First-principles data

aqueous equilibrium [Ag(C3H2O4)(H2O)]⁻ + C3H2O4²⁻ ⇌ [Ag(C3H2O4)2]³⁻ + H2O, ligand, in any protonation state: malonate
functional: r2SCAN-D4/SMD//B3LYP-D4 with 12 explicit outer waters
remark: the same calculation in ωB97M-V/SMD missed its lab check; the method's mean absolute error on like measurements is 2.9 log units
log10 of the complex formation constant at 25 °C: -6.3